First-principles data

Q: What does PET-OMAD-S (machine-learned potential) give for Ti4O5 (space group I4/m, No. 87) (+2% [001] uniaxial strain)?
A: The average volume per atom is 10 Å3/atom.

Q: What does DFT-PBEsol give for Pd2CeCaAs2 (space group Pmma, No. 51) (-0.8% [001] uniaxial strain)?
A: The largest local spin magnetic moment μ_spin is 0.246 Bohr magnetons, the E_strain is 0.520 meV per atom, the uniaxial normal stress (compression negative) is -0.920 GPa, the electronic density of states near the Fermi level (within about 0.4 eV) is 2.126 states/eV per atom and the electron spin polarization in an energy window around EF is 14.21 %.